| crystal | symmetry | system | functional | result |
|---|---|---|---|---|
| tetragonal CaLaZn | No. 107 | - | rMS-RPBEl | energy of formation -0.15 eV/atom |
| Ca5Bi2O2 | P4/mmm | +2.4% biaxial strain in the (001) plane | PET-MAD-S 1.6 (machine-learned potential) | energy relative to the unstrained cell 10.61 meV/atom; mean in-plane stress, positive in tension 2.798 GPa |